Calculations on ordered Sr0.5Ca0.5CuAs [#164] with DFT-r2SCAN yield an energy of formation of -0.95 eV/atom. With DFT-HSE06, we obtain for Mg6SnO8 [Fm-3m] (+1.5% biaxial strain in the (001) plane, other dimensions held) a computed smallest direct gap of 5.360 eV, an energy relative to the unstrained cell of 4.347 meV/atom and a mean in-plane stress, positive in tension of 4.521 GPa. Calculations on PbTaNO2 [P4/mmm] with DFT (LDA) yield a volume of 12.9 Å³/atom. Calculations on fcc argon with PBEsol+D3(BJ) yield a volume of 38.9 Å³/atom. Calculations on Be4CdSnS6 [P2/m] with PET-OMat-S (machine-learned potential) (remark: doubtful: it relaxed to a cell whose proportions differ from the given one's by over 8%; without LO-TO splitting) yield a top optical phonon of 476 cm-1. With r2SCAN+D3(BJ), we obtain for SnSeTe [#11] an energy of formation of -0.26 eV/atom. Calculations on Ni5Lu [#191] with DFT-r2SCAN yield an energy of formation of -0.31 eV/atom. Calculations on Au2PSe [#166] with rVV10 yield a density of states within about 0.2 eV of the Fermi level of 0.462 states/eV per atom and a mean Fermi velocity of 8.075 10⁵ m/s.